DFT results

crystal  symmetry  case  theory  field gradient Vzz at Cl [10²¹ V/m²]  asymmetry η of the gradient at Cl  quadrupole coupling of ³⁵Cl [MHz]  quadrupole resonance frequency of ³⁵Cl [MHz]
(SOCl2)(PO2Cl3)  P1, No. 1  element: Cl  r²SCAN+D4  67.37  0.01  133.08  66.54